* SrMg2Ag in Cmcm: r²SCAN, with faces that PET-OMat relaxed and DFT didn't formation energy of a 5 nm particle, from slabs that a learned potential alone relaxed -0.083 eV per atom